{"compound": "Nb8Al", "space_group": "I4/mmm", "method": "PET-OMAD-S (machine-learned potential)", "remark": "without LO-TO splitting", "highest Γ-point phonon frequency [cm⁻¹]": 296}
{"compound": "CBr3F (fluorotribromomethane)", "space_group": "Pnma", "method": "LDA", "remark": "doubtful: it includes the strain energy of another functional's geometry", "formation energy [eV atom⁻¹]": -0.53}